{"formula": "HCl-covered MgO(100) (0.7 HCl/nm², initially bare)", "case": "cell area 1.41 nm²", "xc": "r²SCAN+rVV10", "remark": "from a provisional projection", "mean Cl-Mg ICOHP (added Cl bonded to 1 Mg) [eV]": -1.25, "mean Cl-Mg bond order ICOBI (added Cl bonded to 1 Mg)": 0.16}